Calculated properties

Zn<sub>2</sub>OS (I-42d, No. 122) by HSE06 hybrid DFT → calculated least direct gap 2.56 eV
ZrAl3-type TlPd<sub>3</sub>(114) by r2SCAN meta-GGA (remark: on (114), next to Pd) → barrier to splitting adsorbed H2O in r2SCAN 1.20 eV, barrier to splitting gaseous H2O in r2SCAN 0.81 eV, energy of H2O's fragments side by side in r2SCAN 0.30 eV, transition-state energy for splitting H2O in r2SCAN 0.814 eV
CsZnInSe3 (Cmcm) by an optimally tuned hybrid (PBE-based) → tuned share of exact exchange at short range 28.9 %, spread of the Wannier function that it's tuned on 2.97 Å²
AlMn<sub>3</sub>Nb<sub>2</sub> (P6<sub>3</sub>/mmc, No. 194) by r²SCAN, by a search for non-collinear orders → net moment with spins free to turn 0.00 μB per formula unit
BaTi4O9 (Pmmn) by r²SCAN+U → shear modulus 60 GPa, Young's modulus 159 GPa
Heusler SnPd<sub>2</sub>Dy(100) by r2SCAN meta-GGA → surface energy 1.3 J/m2
Sr2PtTe (Fm-3m) by HSE06 hybrid DFT → calculated least direct gap 1.30 eV, calculated band gap with spin-orbit coupling 1.11 eV
TiZr<sub>3</sub>Pb<sub>4</sub>O<sub>12</sub> (Pm, No. 6) by HSE06 hybrid DFT → calculated band gap with spin-orbit coupling 3.65 eV, density 7.88 g/cm³, energy above competing phases 39 meV/atom